Calculated properties

Compound	System	Functional	Remark	Result
bare a-HfO2	etch step *HfF + HF(g) → *HfF-F + H (on 1 O), where F is shared with Hf (HF splitting its H-F bond; once the site has reacted with 1 HF), 1.19 nm² surface cell	ωB97M-V//r2SCAN+rVV10	not checked against measurements; one patch of a glass that a learned potential made	E_ads before reaction (negative = bound) -0.57 eV; reaction energy from the separated reactants to the product -0.53 eV
germanium (100) surface in the 2×1 reconstruction with one fluorine atom at each end of every dimer	etch step (*Ge)2(*GeF)GeF + NH3(g) → (*Ge)2(*GeF)Ge(NH2) + HF(g) (NH3 replacing F), 1.28 nm² surface cell	RPBE//r2SCAN+rVV10	not checked against measurements	adsorption energy E_ads before reaction (negative = exothermic) -0.32 eV; ΔE_rxn with reactants and products at infinite separation 0.32 eV; reaction energy from separated reactants to separated products at the most favorable site found 0.26 eV; reaction energy ΔEr (free reactants to adsorbed products, desorption excluded) 0.10 eV; E_des of the gaseous product 0.23 eV
H-covered diamond(001)-2×1	reaction SiH3(g) + H* → SiH4(g) (abstraction by a radical) at a surface C atom, 1.01 nm² cell	rev-vdW-DF2//r2SCAN+rVV10	not checked against measurements	E_ads before reaction (negative = bound) -0.17 eV; energy of the separated products relative to the separated reactants 0.64 eV; E(adsorbed products) − E(separated reactants), before desorption 0.42 eV; desorption energy of the volatile product 0.22 eV
α-cristobalite SiO2(101) with 4.9 single silanols per nm²	reaction Y-O-H* + Sn(NMe2)4 → Y-O-Sn(NMe2)3* + HNMe2 (next cycle's ligand exchange; following O-H* + YCp3 → O-Y(C5H5)2* + CpH and then O-Y(C5H5)2* + H2O → O-Y(C5H5)(OH)* + CpH and then O-Y(C5H5)(OH)* + H2O → O-Y(OH)2* + CpH; the grafted Y is bonded to three O and one OH of the surface), 1.63 nm² cell	RPBE//r2SCAN+rVV10	not checked against measurements; a surface group had already gained or lost an atom, unlike in the equation; the starting fragment isn't quite the equation's	adsorption energy E_ads of the reactant (negative = exothermic) -0.05 eV; reaction energy with reactants and products at infinite separation -0.15 eV; energy of reaction with all products still adsorbed, relative to the isolated reactants 0.06 eV; energy of desorption of the volatile reaction product -0.21 eV
otherwise Cl-covered Si(001)-2×1	reaction Si2Cl6(g) → Si2Cl5* + Cl* (dissociative adsorption) at the two atoms of one dimer (bare Si and bare Si), 2.36 nm² cell	r2SCAN+rVV10	not checked against measurements	adsorption energy E_ads of the reactant (negative = exothermic) -0.65 eV; reaction energy relative to the separated reactants -2.20 eV
β-Si3N4(0001) with respective NH2 and NH surface densities of 6.0 and 6.0 nm⁻²	reaction N-H* + InCp → N-In* + CpH (first ligand exchange), 1.50 nm² supercell	RPBE//r2SCAN+rVV10	not checked against measurements	adsorption energy E_ads of the reactant (negative = exothermic) 0.24 eV; reaction energy with reactants and products at infinite separation 1.05 eV; reaction energy from separated reactants to separated products at the most favorable site found 1.17 eV; energy of reaction with all products still adsorbed, relative to the isolated reactants 1.27 eV; energy of desorption of the volatile reaction product -0.23 eV
fluorine-passivated Si0.5Ge0.5(100)-2×1 surface with a single F bonded to every dimer atom	etch step F2(g) → F (on a further Ge and a further Ge) + F (on the site's own Ge), with the surface's Ge-Ge parted (the first reaction of F2 near the Ge-Si back bond of (*Ge)(*Si)GeF2; once the site has reacted with 1 F2), at a site with one Ge that starts bonded to F at 1.72, F at 1.78, Si at 2.40 and Ge at 2.43 Å, 1.22 nm² cell	HSE06-D3(BJ)//r2SCAN+rVV10	not checked against measurements; one random arrangement of the alloy	adsorption energy E_ads before reaction (negative = exothermic) -0.01 eV; reaction energy from separated reactants to product -4.49 eV
clean (110) face of GeO2 in the tetragonal rutile structure	etch step *Ge + *OH + HCl(g) → *Ge-Cl + H2O(g) (HCl turning OH into H2O; once the site has reacted with 1 HCl), 1.07 nm² surface cell	rev-vdW-DF2//r2SCAN+rVV10	not checked against measurements; sensitive to the slab's thickness	adsorption energy E_ads before reaction (negative = exothermic) -0.50 eV; ΔE_rxn with reactants and products at infinite separation 1.46 eV; reaction energy from separated reactants to separated products at the most favorable site found 0.57 eV; reaction energy ΔEr (free reactants to adsorbed products, desorption excluded) -0.54 eV